Within PBEsol, Cd6HgS3Te4 (R3m) is found to have a lattice constant a of 4.387 Å and a lattice constant c of 75.43 Å.
Within r²SCAN, As3 Ga4 In3 P4 (R3m, #160) is found to have a lattice constant a of 4.054 Å and a lattice constant c of 69.89 Å.